First-principles data

crystal  space group  case  functional  remark  formation energy E_f [eV]
In4GaAl3P8  Cm  V_In^{×} center (site 3 of 3), 32-atom cell, from the pure elements  AM05  doubtful: it includes the strain energy of another functional's geometry  3.21